Calculated properties

SiC (P6_3/mmc) was studied in LDA (VWN), where its density of states within about 0.2 eV of the Fermi level equals 0.120 states/eV per atom.

Cr2GaC MAX phase was studied in PW91, where its density of states within about 0.2 eV of the Fermi level equals 0.820 states/eV per atom.

the yttrium platinum silicide YPt2Si2 (P4/nmm) was studied in WC, where its density of states within about 0.2 eV of the Fermi level equals 0.491 states/eV per atom.

Within r2SCAN, the Ni-Cu-Al compound NiCuAl2 (P4/mmm) (uniaxially strained by +1% along [001]) is found to have a density of states within about 0.2 eV of the Fermi level of 0.210 states/eV per atom, a mean Fermi velocity of 9.560 10⁵ m/s, an energy relative to the unstrained cell of 0.326 meV/atom and a uniaxial stress, positive in tension of 0.802 GPa.